DFT results

Q: What does DFT (PBEsol) give for W_Cu at the (211) twin boundary in θ-CuAl₂ (segregant areal density 1.36 nm^-2) (remark: not checked against measurements; may include another fault beside the boundary)?
A: The segregation energy from the same sort of site in bulk CuAl2 (negative if bound) (most stable site) is -0.61 eV.